Computed values

GW (G0W0@r²SCAN) gives Cu2AlBS4 [I-4] a calculated electronic band gap of 3.20 eV.

r2SCAN predicts that the 193Ir Mössbauer spectrum of Hf2Fe3Ir [P63/mmc, no. 194] has an Ir quadrupole splitting of -0.41 mm/s, an Ir-site V_zz of -2.69 ×10²¹ V/m² and an EFG asymmetry (Ir) of 0.00.